alpha-MnAs (P63/mmc), (10-10) surface, ending in As over 2 Mn; r2SCAN; outward displacement of the outermost As atoms relative to the slab centre: -0.04 Å
Na2Se2 (P63/mmc), (10-11) surface, ending in half a plane of Na over Na and Se; r2SCAN+rVV10; outward displacement of the outermost Na atoms relative to the slab centre: -0.40 Å
hexagonal As2NiZr2 (10-14) (No. 194), As-terminated, with Zr beneath; r2SCAN; outward displacement of the outermost As atoms relative to the slab centre: 0.00 Å
monoclinic CsDyMo2O8 (101) (No. 13), O-terminated, with O and 2 O beneath; r2SCAN; outward displacement of the outermost O atoms relative to the slab centre: 0.41 Å
triclinic C7H7LaN2O8 (01-1) (No. 2), O-terminated, with H (out of HN), CH, O (out of HO), half a plane of C, CO, H (out of HO), N (out of HN), N and C beneath; r2SCAN+rVV10; outward displacement of the outermost O atoms relative to the slab centre: 0.04 Å
MoSi2-type AlAu2 (110), AlAu2-terminated, with AlAu2 beneath; r2SCAN; outward displacement of the outermost Au atoms relative to the slab centre: 0.08 Å; outward displacement of the outermost Al atoms relative to the slab centre: 0.00 Å
2H-AlAuO2 (10-10) (No. 194), AuO2-terminated, with 2 Al beneath; r2SCAN; outward displacement of the outermost Au atoms relative to the slab centre: 0.08 Å; outward displacement of the outermost O atoms relative to the slab centre: -0.06 Å
alpha-Zr (0001), Zr-terminated, with Zr beneath; r2SCAN; outward displacement of the outermost Zr atoms relative to the slab centre: -0.10 Å
monoclinic La3NOSe2 (20-1) (No. 12), O-terminated, with La beneath; r2SCAN; outward displacement of the outermost O atoms relative to the slab centre: -0.29 Å
tetragonal Cu2HgSe4Si (001) (No. 121), terminated by half a plane of Cu, with 2 Se beneath; r2SCAN; outward displacement of the outermost Cu atoms relative to the slab centre: -1.17 Å
PdSn (Pnma), (101) surface, ending in Sn over Pd2Sn; r2SCAN; outward displacement of the outermost Sn atoms relative to the slab centre: -0.11 Å
hexagonal LaMg2P3Zn (10-10) (No. 194), terminated by Mg2P (out of Mg2ZnP3), with ZnP2 (out of Mg2ZnP3) and 2 La beneath; r2SCAN; outward displacement of the outermost Mg atoms relative to the slab centre: -0.47 Å; outward displacement of the outermost P atoms relative to the slab centre: -0.02 Å
T′-CuLa2O4 (001), terminated by half a plane of CuO2, with La beneath; r2SCAN; outward displacement of the outermost Cu atoms relative to the slab centre: -0.04 Å; outward displacement of the outermost O atoms relative to the slab centre: -0.35 Å
monoclinic CrO7P2Sr (100) (No. 14), Sr-terminated, with O beneath; r2SCAN+U; outward displacement of the outermost Sr atoms relative to the slab centre: -0.34 Å
MgWO4 (P2/c), (11-1) surface, ending in O over O and MgWO2; r2SCAN; outward displacement of the outermost O atoms relative to the slab centre: 0.44 Å
monoclinic Ru2Si (001) (No. 12), Ru-terminated, with Ru and Si beneath; r2SCAN; outward displacement of the outermost Ru atoms relative to the slab centre: -0.12 Å